{"formula": "Ca2MgMnSe4", "sg": "P2/m", "xc": "r2SCAN+SOC", "orbital moment μL of Mn for b-axis magnetisation [Bohr magnetons]": 0.011, "manganese orbital moment m_orb for the [1 0 0.03] spin direction [Bohr magnetons]": 0.012}
{"formula": "Ir2FeAl", "sg": "P4/mmm", "xc": "r2SCAN+SOC", "orbital magnetic moment of iron with spins along c [Bohr magnetons]": 0.071, "orbital magnetic moment of aluminum with spins along c [Bohr magnetons]": -0.001, "orbital contribution to the Fe magnetic moment with spins oriented along the a axis [Bohr magnetons]": 0.078}
{"formula": "hexagonal CrRu3", "sg": "P6_3/mmc", "xc": "r2SCAN+SOC", "orbital magnetic moment of ruthenium with spins along c [Bohr magnetons]": 0.035, "orbital contribution to the Ru magnetic moment with spins oriented along the a axis [Bohr magnetons]": 0.029}
{"formula": "tetragonal MnPd4Zn5", "sg": "P4/mmm", "xc": "r2SCAN+SOC", "orbital magnetic moment of manganese with spins along c [Bohr magnetons]": 0.015, "orbital contribution to the Mn magnetic moment with spins oriented along the a axis [Bohr magnetons]": 0.006}
{"formula": "orthorhombic Cr2MnSi6", "sg": "C222", "xc": "r2SCAN+SOC", "chromium orbital moment m_orb for the [1 −0.87 0] spin direction [Bohr magnetons]": -0.005, "manganese orbital moment m_orb for the [1 −0.87 0] spin direction [Bohr magnetons]": 0.001, "orbital magnetic moment of manganese with spins along c [Bohr magnetons]": 0.003}
{"formula": "HfNb2Co9", "sg": "R-3m", "xc": "r2SCAN+SOC", "orbital magnetic moment of hafnium with spins along c [Bohr magnetons]": -0.039, "orbital magnetic moment of niobium with spins along c [Bohr magnetons]": 0.010, "orbital contribution to the Hf magnetic moment with spins oriented along the a axis [Bohr magnetons]": -0.039, "orbital contribution to the Nb magnetic moment with spins oriented along the a axis [Bohr magnetons]": 0.012}
{"formula": "orthorhombic CoPdTa", "sg": "Cmcm", "xc": "r2SCAN+SOC", "orbital magnetic moment of tantalum with spins along c [Bohr magnetons]": -0.018}
{"formula": "monoclinic Ni4Pd5Pt2", "sg": "C2/m", "xc": "r2SCAN+SOC", "platinum orbital moment m_orb for the [1 0 −0.14] spin direction [Bohr magnetons]": 0.119}